Computed values

Cu₃MnSc₄ in Pmmm, orthorhombic | r²SCAN | lattice constant a 3.288 Å | lattice constant b 4.616 Å | lattice constant c 9.307 Å | density 5.002 g/cm³ | mean distance to the nearest neighbour 2.797 Å | mean distance from Mn to its 8 nearest neighbours 2.877 Å